{"compound": "CsCl-type PrCd (100) on a cubic Ar (100) substrate", "method": "r2SCAN+rVV10 with HSE06 band edges", "remark": "this method failed a lab check: a barrier's change between two metals on one substrate; 4f levels left out", "n-type Schottky barrier [eV]": 2.01, "p-type Schottky barrier [eV]": 8.40}
{"compound": "trigonal MgCl2 (0001)/zinc-blende BeTe (110) heterointerface", "method": "r2SCAN+rVV10 with HSE06 band edges", "band offset VBM(MgCl2) − VBM(BeTe) [eV]": -3.53, "band offset CBM(MgCl2) − CBM(BeTe) [eV]": 1.09}
{"compound": "Mn4Fe8AlB4", "space_group": "P-4m2", "method": "r2SCAN", "ΔEf [eV/atom]": -0.2}
{"compound": "rosiaite-type PbSb2O6 (11-20) covered by cubic TiIr3 (111)", "method": "r2SCAN+rVV10", "minimum atom–atom distance between film and substrate [Å]": 1.93, "interfacial dipole energy [eV]": 0.0813}
{"compound": "D022 titanium trialuminide", "method": "r2SCAN", "−ΔE for reaction with Mg(s) [eV per Mg atom]": 0.00, "first-step magnesium uptake by weight of starting material [%]": 0.0}
{"compound": "Fm-3m LiBr(100) on Cmc21 HfGeTe4(010)", "method": "r2SCAN+rVV10 with HSE06 band edges", "band offset VBM(LiBr) − VBM(HfGeTe4) [eV]": -2.19, "band offset CBM(LiBr) − CBM(HfGeTe4) [eV]": 3.29}
{"compound": "tetragonal NbP (103) covered by rhombohedral LaCuO3 (11-20), fit 2", "method": "r2SCAN+rVV10", "work of separation per unit area [J m-2]": 2.60, "minimum atom–atom distance between film and substrate [Å]": 1.60, "ΔΦ (LaCuO3 relative to NbP) [eV]": 0.987}
{"compound": "cubic CaSe (100)/tetragonal BaHfN2 (001) heterointerface, fit 2", "method": "r2SCAN+rVV10 with HSE06 band edges", "band offset VBM(CaSe) − VBM(BaHfN2) [eV]": -1.52, "band offset CBM(CaSe) − CBM(BaHfN2) [eV]": -0.819}
{"compound": "trigonal SiO2 (10-10)/rhombohedral LaAlO3 (0001) heterointerface", "method": "r2SCAN+rVV10 with HSE06 band edges", "band offset VBM(SiO2) − VBM(LaAlO3) [eV]": -1.46, "band offset CBM(SiO2) − CBM(LaAlO3) [eV]": 1.16, "lab value": "the interface of SiO2 with LaAlO3: valence band offset = 2.5 eV (LaAlO3's edge is the higher)"}
{"compound": "CaSnO3/AgNbO3 heterojunction, coherently strained to (001)-oriented La0.5Y0.5ScO3", "method": "a dielectric-dependent hybrid + SOC", "remark": "this method failed a lab check: barrier for electrons", "band offset CBM(AgNbO3) − CBM(CaSnO3) [eV]": -1.07}
{"compound": "rhombohedral Al2O3 (0001) covered by α-W (110), fit 3", "method": "r2SCAN+rVV10", "remark": "this method failed a lab check: work of separation", "work of separation per unit area [J m-2]": 1.36}
{"compound": "hexagonal Ru (0001) on a monoclinic CaGa4O7 (100) substrate", "method": "r2SCAN+rVV10 with HSE06 band edges", "remark": "this method failed a lab check: a barrier's change between two metals on one substrate", "n-type Schottky barrier [eV]": 1.70, "p-type Schottky barrier [eV]": 2.78}